Computed values

crystal & system & method & remark & result \\
\hline
bare W(110) & reaction Hf(NMe2)4 → C8H23HfN4* + H* (by C-H scission; Hf(NMe2)4 = tetrakis(dimethylamido)hafnium), 1.13 nm² cell, gas at 10 Pa & transition-state theory on optB88-vdW//r2SCAN+rVV10 & r2SCAN+rVV10 missed its lab check on sticking probabilities & log10 of the net rate per site in s⁻¹ at 150 °C, ignoring competing reactions 4.1; log10 of the net rate per site in s⁻¹ at 250 °C, ignoring competing reactions 4.1; log10 of the net rate per site in s⁻¹ at 350 °C, ignoring competing reactions 4.0; log10 of the net rate per site in s⁻¹ at 450 °C, ignoring competing reactions 4.0 \\
2H-moly disulfide & O-on-S substitution, 2H polytype, at the measured lattice, charge 0, atom: S with 3 Mo at 2.39 to 2.40 Å, 4.1 Å from the defect & DFT (r2SCAN) & - & ground-state Bader charge of S -0.63 e; change in S Bader charge relative to the perfect crystal 0.00 e \\
substitutional N on the O site in amorphous In-Zn-O (In:Zn = 5:1) & at an O site originally bonded to Zn at 1.90 Å, In at 2.09 Å, In at 2.22 Å, Fermi level at the conduction band minimum, against ½N2 and ½O2 & hybrid DFT (HSE06) & a learned potential made the glass; not checked against measurements, and a related check on crystals missed; one site in one model & defect formation energy, q = +1 4.34 eV; defect formation energy, q = -1 4.87 eV \\
wurtzite GaN alloyed with La at 8.33% of the cation sites & (0001) film at -1% biaxial strain, one quasi-random Ga44La4N48 cell, lowest unconstrained path found for polarization reversal in 48 formula units & r2SCAN+rVV10 & not checked against measurements & switching barrier Eb 88.3 meV per formula unit \\
H_i in a-In-Zn-O (In:Zn = 1:5) & charge +1, as a hydroxyl whose O is bonded to Zn at 1.99 Å, Zn at 2.04 Å, Zn at 2.10 Å, with the next O 2.38 Å from H & DFT (r2SCAN) & a learned potential made the glass; this method's wavenumbers just missed their lab check & O-H stretching frequency in the harmonic approximation 3726 cm⁻¹; length of the O–H bond 0.966 angstrom; Bader charge on H 0.55 e \\
amorphous Al2O3 with 7.2 OH/nm² & reaction Hf(NEtMe)4 → Hf(NEtMe)3* + NEtMe* (Hf(NEtMe)4 = tetrakis(ethylmethylamido)hafnium), 2.22 nm² cell & optB88-vdW//r2SCAN+rVV10 & r2SCAN+rVV10 missed its lab check on barriers; includes a surface proton's move; one patch of a glass that a learned potential made; the slab has a lower form & activation barrier from the adsorbed state 0.84 eV \\
bare Mo(110) slab & bis(ethylcyclopentadienyl)ruthenium adsorbed on a full inhibitor layer of 3-hexyne (bound by hexyne → C6H9* + ½ H2; 3.3 per nm²), 1.54 nm² cell & r2SCAN+rVV10 & - & closest Ru···H contact, Ru of the molecule to H of an inhibitor 3.15 angstrom; vertical position of the precursor's Ru atom relative to the topmost non-hydrogen atom of the unperturbed layer, positive above 3.1 angstrom; Bader charge of the adsorbate 0.00 e \\
clean CoSi2(111) with the surface stacking sequence Si/Co/Si & surface Si atom (bonded to 3 Co and 3 Si, and to Ga of the adsorbate; level with the adsorbate-free surface's top heavy atom) beside reacted GaEt3 (split into C4H10Ga (on Co and Si) and C2H5 (on Si)), coverage 0.91 per nm² & r2SCAN on r2SCAN+rVV10 geometries & other products may be lower & ground-state Bader charge of Si 0.39 e; Bader charge of Si with the core hole (hole charge included) -0.46 e \\